Q: What does PET-OMat-S+D3(BJ) (machine-learned potential) give for orthorhombic BiAsS2I2 (Pmc2_1, no. 26)?
A: The ω_max(Γ) of the simulation cell is 350.5 cm⁻¹.

Q: What does PBEsol give for rhombohedral ZnGeN2 (zinc germanium dinitride) (R-3m, no. 166)?
A: The ω_max(Γ) of the simulation cell is 626.8 cm⁻¹.

Task: estimate the PET-OMAD-S (machine-learned potential) result for orthorhombic ordered AgMg0.5Zn1.5 (Cmcm, no. 63).
Answer: ω_max(Γ) of the simulation cell 375.1 cm⁻¹

Task: estimate the r2SCAN result for rhombohedral Na3SbSe3S (R3m, no. 160).
Answer: ω_max(Γ) of the simulation cell 375.4 cm⁻¹ and mixing energy relative to Na3SbS4 and Na3SbSe4 in the I-43m structure -2.621 meV atom⁻¹

Task: estimate the PBEsol result for trigonal SrGaGeH (P3m1, no. 156).
Answer: ω_max(Γ) of the simulation cell 1148 cm⁻¹

Task: estimate the PBEsol result for tetragonal ordered Zr0.25Ti0.75O2 (I-42m, no. 121).
Answer: ω_max(Γ) of the simulation cell 781.2 cm⁻¹

Task: estimate the PBEsol result for cubic Rb2KCrF6.
Answer: ω_max(Γ) of the simulation cell 545.5 cm⁻¹ and largest local spin magnetic moment μ_spin 2.791 μB

Q: What does PBE give for zinc-blende BP (F-43m)?
A: The ω_max(Γ) of the simulation cell is 799.3 cm⁻¹.

Task: estimate the SevenNet-l3i5 (machine-learned potential) result for Sn3ZnO4 (Cmmm) (remark: doubtful: it relaxed to a cell whose proportions differ from the given one's by over 8%).
Answer: ω_max(Γ) of the simulation cell 383.9 cm⁻¹

Task: estimate the PET-OMAD-S (machine-learned potential) result for Ga2Al2N2AsP (P2).
Answer: ω_max(Γ) of the simulation cell 541.9 cm⁻¹ and mixing energy relative to GaAlNAs and GaAlNP in the P2221 structure 3.431 meV atom⁻¹

Task: estimate the PET-MAD-S 1.6 (machine-learned potential) result for hexagonal ZrNb3B8 (P6/mmm, no. 191).
Answer: ω_max(Γ) of the simulation cell 748.6 cm⁻¹ and mixing energy relative to ZrB2 and NbB2 in the P6/mmm structure -8.112 meV atom⁻¹

Task: estimate the PBE result for tetragonal CeHfO4 (P4/mmm, no. 123).
Answer: ω_max(Γ) of the simulation cell 625.1 cm⁻¹

Task: estimate the PBEsol result for wurtzite MgS (P63mc).
Answer: ω_max(Γ) of the simulation cell 344.1 cm⁻¹

Q: What does r2SCAN give for tetragonal TeMoO6 (P4cc, no. 103)?
A: The ω_max(Γ) of the simulation cell is 1071 cm⁻¹.

Task: estimate the GFN1-xTB (tight binding) result for CuAu-ordered Ga0.5Al0.5As (P-4m2, no. 115).
Answer: ω_max(Γ) of the simulation cell 328.4 cm⁻¹

Q: What does SevenNet-0 (machine-learned potential) give for monoclinic ordered In4Se2.75S0.25 (Pm, no. 6) (remark: doubtful: it relaxed to a cell whose proportions differ from the given one's by over 8%)?
A: The ω_max(Γ) of the simulation cell is 227.9 cm⁻¹ and the mixing energy relative to In4Se3 and In4S3 in the Pnnm structure is 0.828 meV atom⁻¹.